DFT results

Within G0W0@r²SCAN + r²SCAN relaxation energies, interstitial Ti in B4C [Cm] (remark: a lower state may be missing; less sure for a partly filled d or f shell; an unsure finite-size correction; a charge may not be stable; the host's gap may be too narrow; not converged with the cell's size; not checked against measurements) is found to have a charge-state transition level (3+/2+) referenced to the VBM of 0.29 eV.
The band of the Si-H stretch of SiH bonded to three Si (3 modes per cell) at the reacting site before the step N-H* + HfCl4 → N-HfCl3* + HCl on Si(100)-(2×1), with one NH2 and one H on each dimer, and every NH2 on the same side of the row (1.2 nm² cell) was studied in rev-vdW-DF2 (remark: not checked against measurements), where its infrared intensity per cell for polarization perpendicular to the surface equals 64 km/mol.
H2O adsorbed on a full inhibitor layer of butanal (bound by butanal + H* → C4H9O*; 3.0 per nm²) on hydroxylated monoclinic ZrO₂ (1̄11) surface with a bridging OH density of 4.5 nm⁻² (1.33 nm² supercell) was studied in rev-vdW-DF2//r²SCAN+rVV10 (remark: r2SCAN+rVV10 missed its lab check on layers' densities and losses), where its E_ads of the molecule (negative = bound) equals -1.17 eV.
Within ωB97M-V//ωB97X-D3(BJ), the oxidative addition reaction CoCl₂ + HCl → CoHCl₃ in the gas phase (remark: this method missed its lab check on transition metals' reaction enthalpies; spin-contaminated; a species has a lower, rearranged form) is found to have a molar reaction enthalpy Δ_rH at T = 298 K of 233.2 kJ mol⁻¹, a ΔG of reaction at 100 °C and 1 bar of 278.6 kJ mol⁻¹, a ΔG of reaction at 200 °C and 1 bar of 290.7 kJ mol⁻¹, a ΔG of reaction at 300 °C and 1 bar of 302.7 kJ mol⁻¹ and a ΔG of reaction at 400 °C and 1 bar of 314.6 kJ mol⁻¹.